Computed values

Calculations on monoclinic La₆P₂STe₃ (C2/m, monoclinic) with r²SCAN+rVV10 yield a unscreened plasma energy of free electrons of 2.91 eV, a least unscreened plasma energy over polarisations of 2.24 eV, a lowest plasmon of 1.65 eV, a width of clear window above plasmon of 0.00 eV, a sunlight absorbed by an opaque piece of 60 % and a daylight through a 10 nm film of 70 %. With r²SCAN, we obtain for Ca4AuSnN2 (Amm2) a unscreened plasma energy of free electrons of 3.03 eV, a least unscreened plasma energy over polarisations of 0.71 eV, a lowest plasmon of 10.94 eV, an interband onset of 0.54 eV, a sunlight absorbed by an opaque piece of 60 % and a daylight through a 10 nm film of 44 %. Calculations on trigonal AuBiSe (P3m1, trigonal) with r²SCAN+rVV10 yield a unscreened plasma energy of free electrons of 4.25 eV, a least unscreened plasma energy over polarisations of 4.15 eV, a lowest plasmon of 11.11 eV, a plasmonic quality −ε1/ε2 at 633 nm of 0.56, a sunlight absorbed by an opaque piece of 27 % and a daylight through a 10 nm film of 11 %. With r²SCAN, we obtain for tetragonal MgScSn₂ (I4/mmm, tetragonal) a unscreened plasma energy of free electrons of 5.31 eV, a least unscreened plasma energy over polarisations of 4.76 eV, a lowest plasmon of 13.68 eV, a plasmonic quality −ε1/ε2 at 633 nm of 0.11, a sunlight absorbed by an opaque piece of 35 % and a daylight through a 10 nm film of 15 %. With r²SCAN, we obtain for monoclinic Au₈In₂Mg (C2/m, monoclinic) a unscreened plasma energy of free electrons of 6.50 eV, a least unscreened plasma energy over polarisations of 5.75 eV, a plasmonic quality −ε1/ε2 at 633 nm of 1.3, a sunlight absorbed by an opaque piece of 22 %, a daylight through a 10 nm film of 27 % and a width of hyperbolic range of 0.00 eV. Calculations on hexagonal In₃IrLa₃Si₂ (P6̄2m, hexagonal) with r²SCAN yield a unscreened plasma energy of free electrons of 2.41 eV, a least unscreened plasma energy over polarisations of 2.05 eV, a lowest plasmon of 13.05 eV, a sunlight absorbed by an opaque piece of 49 %, a daylight through a 10 nm film of 21 % and a width of hyperbolic range of 0.00 eV. Calculations on Nb8W (I4/mmm) with r²SCAN yield a unscreened plasma energy of free electrons of 7.38 eV, a least unscreened plasma energy over polarisations of 6.94 eV, a lowest plasmon of 10.59 eV, a plasmonic quality −ε1/ε2 at 633 nm of 0.11, a sunlight absorbed by an opaque piece of 31 % and a daylight through a 10 nm film of 20 %. Calculations on tetragonal GaIn₂MgSr (I4̄m2, tetragonal) with r²SCAN yield a unscreened plasma energy of free electrons of 4.34 eV, a least unscreened plasma energy over polarisations of 3.00 eV, a lowest plasmon of 11.41 eV, a plasmonic quality −ε1/ε2 at 633 nm of 0.07, a sunlight absorbed by an opaque piece of 40 % and a daylight through a 10 nm film of 18 %. With r²SCAN, we obtain for cubic HfO₆RuSr₂ (Fm3̄m, cubic) a unscreened plasma energy of free electrons of 2.34 eV, a lowest plasmon of 1.11 eV, a width of clear window above plasmon of 1.85 eV, a sunlight absorbed by an opaque piece of 78 %, a daylight through a 10 nm film of 95 % and a mean interband ε2 from 800 to 2500 nm of 0.19. Calculations on tetragonal Au₃Ni (P4/mmm, tetragonal) with r²SCAN yield a unscreened plasma energy of free electrons of 3.52 eV, a least unscreened plasma energy over polarisations of 3.10 eV, a plasmonic quality −ε1/ε2 at 633 nm of 0.70, a sunlight absorbed by an opaque piece of 29 %, a daylight through a 10 nm film of 28 % and a width of hyperbolic range of 0.00 eV. Calculations on cubic La₃Sn (Pm3̄m, cubic) with r²SCAN yield a unscreened plasma energy of free electrons of 4.12 eV, a lowest plasmon of 9.91 eV, a plasmonic quality −ε1/ε2 at 633 nm of 0.38, a sunlight absorbed by an opaque piece of 37 %, a daylight through a 10 nm film of 27 % and a mean interband ε2 from 800 to 2500 nm of 41. Calculations on tetragonal AlHf₆Sn (P4/mmm, tetragonal) with r²SCAN yield a unscreened plasma energy of free electrons of 3.03 eV, a least unscreened plasma energy over polarisations of 2.61 eV, a lowest plasmon of 16.90 eV, a plasmonic quality −ε1/ε2 at 633 nm of 0.15, a sunlight absorbed by an opaque piece of 39 % and a daylight through a 10 nm film of 23 %. With r²SCAN, we obtain for tetragonal AsPd₁₂Zn₃ (P4/mmm, tetragonal) a unscreened plasma energy of free electrons of 3.87 eV, a least unscreened plasma energy over polarisations of 3.15 eV, a plasmonic quality −ε1/ε2 at 633 nm of 0.38, a sunlight absorbed by an opaque piece of 34 %, a daylight through a 10 nm film of 20 % and a width of hyperbolic range of 0.00 eV. With r²SCAN, we obtain for PdPtB (Pmn21) a unscreened plasma energy of free electrons of 5.64 eV, a least unscreened plasma energy over polarisations of 4.39 eV, a lowest plasmon of 21.76 eV, a sunlight absorbed by an opaque piece of 47 %, a daylight through a 10 nm film of 25 % and a width of hyperbolic range of 0.07 eV. Calculations on tetragonal CoCuMg₆O₈ (P4/mmm, tetragonal) with r²SCAN+U yield a unscreened plasma energy of free electrons of 1.78 eV, a least unscreened plasma energy over polarisations of 0.51 eV, a lowest plasmon of 1.28 eV, a width of clear window above plasmon of 4.01 eV, a sunlight absorbed by an opaque piece of 81 % and a daylight through a 10 nm film of 91 %. With r²SCAN, we obtain for CaMn2Si2C (P4/mmm) a unscreened plasma energy of free electrons of 2.66 eV, a least unscreened plasma energy over polarisations of 1.62 eV, a lowest plasmon of 16.55 eV, a plasmonic quality −ε1/ε2 at 633 nm of 0.05, a sunlight absorbed by an opaque piece of 45 % and a daylight through a 10 nm film of 25 %. Calculations on monoclinic NbS₄Ti (P2/m, monoclinic) with r²SCAN+rVV10 yield a unscreened plasma energy of free electrons of 3.40 eV, a least unscreened plasma energy over polarisations of 1.25 eV, a lowest plasmon of 7.83 eV, an interband onset of 0.53 eV, a sunlight absorbed by an opaque piece of 62 % and a daylight through a 10 nm film of 52 %. With r²SCAN, we obtain for SrY3Al8 (R3m) a unscreened plasma energy of free electrons of 3.36 eV, a least unscreened plasma energy over polarisations of 3.18 eV, a lowest plasmon of 13.90 eV, a sunlight absorbed by an opaque piece of 41 %, a daylight through a 10 nm film of 16 % and a width of hyperbolic range of 0.00 eV. Calculations on monoclinic Au₂Cu₈Ni (C2/m, monoclinic) with r²SCAN yield a unscreened plasma energy of free electrons of 6.96 eV, a least unscreened plasma energy over polarisations of 6.85 eV, a plasmonic quality −ε1/ε2 at 633 nm of 0.91, a sunlight absorbed by an opaque piece of 26 %, a daylight through a 10 nm film of 32 % and a width of hyperbolic range of 0.00 eV. Calculations on trigonal CHfZr (P3m1, trigonal) with r²SCAN yield a unscreened plasma energy of free electrons of 3.68 eV, a least unscreened plasma energy over polarisations of 2.54 eV, a lowest plasmon of 7.02 eV, a sunlight absorbed by an opaque piece of 53 %, a daylight through a 10 nm film of 45 % and a width of hyperbolic range of 0.00 eV. Calculations on orthorhombic CaPtSi₃Y (Imm2, orthorhombic) with r²SCAN yield a unscreened plasma energy of free electrons of 3.77 eV, a least unscreened plasma energy over polarisations of 3.55 eV, a lowest plasmon of 14.36 eV, a sunlight absorbed by an opaque piece of 49 %, a daylight through a 10 nm film of 33 % and a width of hyperbolic range of 0.00 eV. With r²SCAN, we obtain for hexagonal BaGa₄Mg₆ (P6̄m2, hexagonal) a unscreened plasma energy of free electrons of 3.64 eV, a least unscreened plasma energy over polarisations of 3.38 eV, a lowest plasmon of 11.85 eV, a plasmonic quality −ε1/ε2 at 633 nm of 0.14, a sunlight absorbed by an opaque piece of 34 % and a daylight through a 10 nm film of 13 %. With r²SCAN+rVV10, we obtain for monoclinic BaCaLa₂Se₄ (P2/m, monoclinic) a unscreened plasma energy of free electrons of 3.65 eV, a least unscreened plasma energy over polarisations of 3.38 eV, a lowest plasmon of 11.86 eV, a sunlight absorbed by an opaque piece of 63 %, a daylight through a 10 nm film of 84 % and a width of hyperbolic range of 0.00 eV. Calculations on orthorhombic La₄Ni₃Rh (Pmm2, orthorhombic) with r²SCAN yield a unscreened plasma energy of free electrons of 4.01 eV, a least unscreened plasma energy over polarisations of 2.88 eV, a lowest plasmon of 10.44 eV, a plasmonic quality −ε1/ε2 at 633 nm of 0.02, a sunlight absorbed by an opaque piece of 41 % and a daylight through a 10 nm film of 20 %. With r²SCAN, we obtain for MgZrIr2 (P4/mmm) a unscreened plasma energy of free electrons of 3.38 eV, a least unscreened plasma energy over polarisations of 3.04 eV, a lowest plasmon of 15.30 eV, a plasmonic quality −ε1/ε2 at 633 nm of 0.02, a sunlight absorbed by an opaque piece of 42 % and a daylight through a 10 nm film of 20 %. Calculations on tetragonal Ag₄As₂Sr (P4₂/mnm, tetragonal) with r²SCAN yield a unscreened plasma energy of free electrons of 2.70 eV, a least unscreened plasma energy over polarisations of 2.18 eV, a lowest plasmon of 11.95 eV, a sunlight absorbed by an opaque piece of 55 %, a daylight through a 10 nm film of 22 % and a width of hyperbolic range of 0.05 eV. Calculations on NiZn2Al (P63/mmc) with r²SCAN yield a unscreened plasma energy of free electrons of 6.59 eV, a least unscreened plasma energy over polarisations of 5.68 eV, a lowest plasmon of 15.73 eV, a sunlight absorbed by an opaque piece of 40 %, a daylight through a 10 nm film of 26 % and a width of hyperbolic range of 0.00 eV. Calculations on L21 MnRh₂Ti with r²SCAN yield a unscreened plasma energy of free electrons of 3.19 eV, a lowest plasmon of 9.77 eV, a sunlight absorbed by an opaque piece of 42 %, a daylight through a 10 nm film of 15 % and a mean interband ε2 from 800 to 2500 nm of 39. With r²SCAN, we obtain for tetragonal CaO₄Pt₂ (P4₂/mmc, tetragonal) a unscreened plasma energy of free electrons of 2.99 eV, a least unscreened plasma energy over polarisations of 2.40 eV, a lowest plasmon of 2.56 eV, a width of clear window above plasmon of 0.05 eV, a plasmonic quality −ε1/ε2 at 633 nm of 0.54 and a sunlight absorbed by an opaque piece of 45 %. With r²SCAN, we obtain for orthorhombic CeCoOs (Imma, orthorhombic) a unscreened plasma energy of free electrons of 3.05 eV, a least unscreened plasma energy over polarisations of 2.35 eV, a lowest plasmon of 15.09 eV, a sunlight absorbed by an opaque piece of 37 %, a daylight through a 10 nm film of 14 % and a width of hyperbolic range of 0.00 eV. With r²SCAN, we obtain for orthorhombic BiO₄Zr (Cmmm, orthorhombic) a unscreened plasma energy of free electrons of 2.34 eV, a least unscreened plasma energy over polarisations of 0.98 eV, a lowest plasmon of 1.15 eV, an interband onset of 2.45 eV, a width of clear window above plasmon of 1.30 eV and a sunlight absorbed by an opaque piece of 77 %. Calculations on Ca2Ni4PtGe3 (P-4m2) with r²SCAN yield a unscreened plasma energy of free electrons of 4.66 eV, a least unscreened plasma energy over polarisations of 3.27 eV, a lowest plasmon of 14.35 eV, a plasmonic quality −ε1/ε2 at 633 nm of 0.55, a sunlight absorbed by an opaque piece of 37 % and a daylight through a 10 nm film of 34 %.